Calculations on trigonal Nb2PbS6 (P-31m) with DFT (PBEsol) yield a bulk modulus of 45 GPa.
With HSE06 hybrid DFT, we obtain for cubic In3ZnCo8Mn4 (Pm-3m) a density of states within about 0.4 eV of the Fermi level of 0.449 states/eV per atom, a spin polarisation near the Fermi level of -52.83 % and a largest spin moment on one atom of 3.930 μB.
Calculations on monoclinic InRuO4 (P2_1/c) (+1.5% (001) biaxial strain) with PET-OMat-S (machine-learned potential) yield an energy relative to the unstrained cell of 4.000 meV/atom and a mean in-plane stress, positive in tension of 3.463 GPa.
With DFT (PBEsol), we obtain for monoclinic TiCsSe2 (C2/c) (remark: doubtful: the gap is so narrow that the bands may be inverted) an electron effective mass of 1.64 m_e.
Calculations on rhombohedral GaAsO3 (R3m) with r2SCAN+D3(BJ) yield an electron effective mass of 0.38 m_e.
With r2SCAN meta-GGA, we obtain for In2AlGa2P4As (Cm) (-1.2% uniaxial strain along [100]) a calculated band gap of 1.6 eV.
With PET-OMAD-S (machine-learned potential), we obtain for tetragonal MoW4Nb3 (I4/mmm) (under 10 GPa pressure) a volume of 16 Å³/atom.
Calculations on orthorhombic Pd3FeB4 (Pmm2) with DFT-LDA yield a formation energy of -0.1 eV/atom.